DFT results

| Compound | Space group | System | Functional | Result | experiment |
|---|---|---|---|---|---|
| CsLuS<sub>2</sub> | P6<sub>3</sub>/mmc, #194 | - | HSE06 | calculated direct band gap 3.923 eV | - |
| ZnTlAlSe3Te | P1 | -0.5% biaxial strain in the (001) plane | evGW@r²SCAN | calculated direct band gap 1.627 eV | - |
| GeSi2 | Imma | +1% uniaxial strain along [010] | r2SCAN | calculated direct band gap 1.134 eV | - |
| TlPbGaH6 | P3m1 | - | HSE06 | calculated direct band gap 2.957 eV | - |
| YScIn<sub>2</sub>N<sub>4</sub> | R3m, #160 | uniaxial strain ∥ [0001]: -3%, transverse dimensions constant | vdW-DF-cx | calculated direct band gap 1.525 eV | - |
| Cs<sub>2</sub>KOCl | P4/mmm, #123 | - | r²SCAN+D4 | calculated direct band gap 0.843 eV | - |
| In3GaP3As | Cm | -2.4% biaxial strain in the (001) plane | HSE06 | calculated direct band gap 1.166 eV; energy relative to the unstrained structure 11.30 meV atom⁻¹; mean in-plane stress σ<sub>∥</sub> (positive = tensile) -3.097 GPa | - |
| dimagnesium silicide | Fm-3m, #225 | (110) in-plane biaxial strain of +3%, no out-of-plane cell relaxation | mBEEF | calculated direct band gap 2.397 eV | unstrained Mg2Si (Fm-3m): smallest direct gap 2.17 eV |